GaInCd₂Ag₄ in Cmmm, #65 / HSE06 / B0: 70 GPa